Simulation summary

A neutral gallium-on-indium antisite (Ga<sub>In</sub>) (site 1 of 4) in In<sub>4</sub>YGaAl<sub>6</sub>N<sub>12</sub> (P1, #1) (24-atom cell, from the pure elements) was studied in DFT-PBE (remark: doubtful: it includes the strain energy of another functional's geometry), where its E<sub>form</sub> equals -1.1 eV.
Within PBE+D3(BJ), a neutral niobium-on-tellurium antisite (Nb<sub>Te</sub>) (site 2 of 4) in Ta<sub>2</sub>NbSe<sub>2</sub>Te<sub>4</sub> (Cm, #8) (27-atom cell, from the pure elements) is found to have an E<sub>form</sub> of 3.2 eV.
Within DFT-PBEsol, a neutral tantalum vacancy (V<sub>Ta</sub>) in Ta<sub>2</sub>F (Fmmm, #69) (36-atom cell, Ta-rich) is found to have an E<sub>form</sub> of 1.5 eV.
Within MACE-MPA-0+D3(BJ) (machine-learned potential), the neutral phosphorus self-interstitial (P<sub>i</sub>) in WZ indium phosphide (36-atom cell, P-rich) is found to have an E<sub>form</sub> of 2.0 eV.
A neutral cadmium vacancy (V<sub>Cd</sub>) in spinel cadmium stannate (28-atom cell, from the pure elements) was studied in DFT (LDA), where its E<sub>form</sub> equals 5.4 eV.
Within DFT-r2SCAN, a neutral S-on-Se antisite in Zn2SSe (P-4m2) (32-atom cell, from the pure elements) is found to have an E<sub>form</sub> of -0.3 eV.
A neutral sodium vacancy (V<sub>Na</sub>) (10-fold site) in Na<sub>4</sub>MnN<sub>2</sub>S (P4/mmm, #123) (32-atom cell, from the pure elements) was studied in MS2 (remark: doubtful: it includes the strain energy of another functional's geometry), where its E<sub>form</sub> equals -1.0 eV.
Within SevenNet-l3i5 (machine-learned potential), a neutral aluminum vacancy (V<sub>Al</sub>) (4-fold site) in Al<sub>4</sub>SnO<sub>8</sub> (C2/m, #12) (39-atom cell, from the pure elements) is found to have an E<sub>form</sub> of 11.8 eV.
Within MACE-MPA-0+D3(BJ) (machine-learned potential), a neutral interstitial lithium atom (Li<sub>i</sub>) in ordered W<sub>0.5</sub>Mo<sub>0.5</sub>S<sub>2</sub> (R3m, #160) (24-atom cell, from the pure elements) is found to have an E<sub>form</sub> of -1.6 eV.
A neutral tungsten-on-molybdenum antisite (W<sub>Mo</sub>) (next to 4 Mo and 4 W) in ordered W<sub>0.5</sub>Mo<sub>0.5</sub> (C2/m, #12) (24-atom cell, Mo-rich) was studied in DFT-r2SCAN, where its E<sub>form</sub> equals 0.0 eV.
A neutral Cl vacancy in α-MgCl2 (R-3m) (36-atom cell, Mg-rich) was studied in PBE+D3(BJ), where its E<sub>form</sub> equals 1.7 eV.
A neutral interstitial carbon atom (C<sub>i</sub>) in C49 hafnium disilicide (Cmcm, #63) (30-atom cell, Hf-rich) was studied in DFT-PBE (remark: doubtful: it includes the strain energy of another functional's geometry), where its E<sub>form</sub> equals 2.7 eV.
Within MACE-MPA-0 (machine-learned potential), a neutral Zn vacancy (site 2 of 3) in MgZnO2 (Cm) (36-atom cell, from the pure elements) is found to have an E<sub>form</sub> of 4.1 eV.
Within DFT-PBE, a neutral tungsten vacancy (V<sub>W</sub>) (4-fold site) in sodium indium tungstate (NaInW<sub>2</sub>O<sub>8</sub>) (P2, #3) (24-atom cell, from the pure elements) (remark: doubtful: it includes the strain energy of another functional's geometry) is found to have an E<sub>form</sub> of 11.7 eV.
Within DFT-PBE, a neutral nitrogen vacancy (V<sub>N</sub>) (site 1 of 4) in ordered Hf<sub>0.5</sub>Ti<sub>0.5</sub>N (P2/m, #10) (24-atom cell, from the pure elements) is found to have an E<sub>form</sub> of 3.0 eV.
A neutral platinum vacancy (V<sub>Pt</sub>) in Pt<sub>2</sub>Al<sub>3</sub> (P-3m1, #164) (30-atom cell, Al-rich) was studied in PET-MAD-S 1.6 (machine-learned potential), where its E<sub>form</sub> equals 0.6 eV.
A neutral germanium-on-silicon antisite (Ge<sub>Si</sub>) (site 1 of 2) in ordered Ge<sub>0.5</sub>Si<sub>2.5</sub>N<sub>4</sub> (I-4, #82) (56-atom cell, from the pure elements) was studied in PET-OMAD-S (machine-learned potential), where its E<sub>form</sub> equals 2.4 eV.
A neutral tantalum vacancy (V<sub>Ta</sub>) in TiTaAl<sub>2</sub> (Pmmm, #47) (32-atom cell, from the pure elements) was studied in DFT-PBE (remark: doubtful: it includes the strain energy of another functional's geometry), where its E<sub>form</sub> equals 1.6 eV.
A neutral zinc vacancy (V<sub>Zn</sub>) in Zn<sub>4</sub>SnSiO<sub>8</sub> (I-4, #82) (28-atom cell, from the pure elements) was studied in PET-OMat-S (machine-learned potential), where its E<sub>form</sub> equals 6.0 eV.
A neutral gallium vacancy (V<sub>Ga</sub>) in gallium arsenide (GaAs) (P3m1, #156) (36-atom cell, Ga-rich) was studied in MACE-MPA-0 (machine-learned potential), where its E<sub>form</sub> equals 2.4 eV.
Within DFT-PBEsol, a neutral B interstitial in rock-salt HfN (Fm-3m) (54-atom cell, Hf-rich) (remark: doubtful) is found to have an E<sub>form</sub> of 4.0 eV.
Within DFT-r2SCAN, a neutral interstitial hydrogen atom (H<sub>i</sub>) in beta-nickel monoaluminide (32-atom cell, Ni-rich) (remark: doubtful: it includes the strain energy of another functional's geometry) is found to have an E<sub>form</sub> of 0.8 eV.
A neutral titanium vacancy (V<sub>Ti</sub>) in TiPtSi (Pnma, #62) (24-atom cell, from the pure elements) was studied in MACE-MPA-0+D3(BJ) (machine-learned potential), where its E<sub>form</sub> equals 3.4 eV.
A neutral sulfur vacancy (V<sub>S</sub>) in sulvanite copper niobium sulfide (P-43m, #215) (32-atom cell, from the pure elements) was studied in MACE-MPA-0 (machine-learned potential), where its E<sub>form</sub> equals 3.0 eV.